1. monoclinic ordered Cs0.5Rb0.5NaSe0.5S0.5 (Pm, monoclinic): PET-MAD-S 1.6 (machine-learned potential) volume 30.5 Å³ per atom
2. FeNi7B4 (Cmm2): optB86b-vdW net moment 0.16 μB per atom
3. wurtz-stannite ZnCu2GeSe4, at the lattice parameters of Cu2ZnSiSe4: SOGGA11-X onset of strong absorption (10 per μm) 3.523 eV, reflectance at 589 nm 20.10 %, refractive index at 589 nm 2.625, extinction coefficient at 589 nm 0.000, refractive index at 193 nm 3.044, extinction coefficient at 193 nm 1.242
4. monoclinic ordered K1.5Rb1.5H2Cl (C2, monoclinic): r²SCAN+D4+SOC computed smallest direct gap 4.177 eV
5. CaAu4In2 (I4/mmm): r²SCAN density of states within about 0.2 eV of the Fermi level 0.268 states/eV per atom
6. Co7Al (Fm-3m), +2.25% biaxial strain in the (001) plane, other dimensions held: r²SCAN net moment 1.45 μB per atom
7. trigonal W2AlTlO8 (P-3m1, trigonal): r²SCAN (remark: doubtful) hole mass (harmonic mean over directions) 2.139 m_e
8. rhombohedral Sn2AuPd3Sb6 (R-3, rhombohedral): r²SCAN+rVV10 density of states within about 0.4 eV of the Fermi level 0.433 states/eV per atom
9. hexagonal Co2Si (P-62m, hexagonal): LDA net moment 0.41 μB per atom
10. hexagonal Al2PtTa6 (P-62m, hexagonal): TASK density of states within about 0.2 eV of the Fermi level 0.399 states/eV per atom
11. Sc3Ag2Cu (P-3m1): r²SCAN+rVV10 density of states within about 0.4 eV of the Fermi level 0.777 states/eV per atom
12. Ge2Pb3ZnO6 (P4mm): rVV10 (remark: doubtful) mean electron mass 0.46 electron masses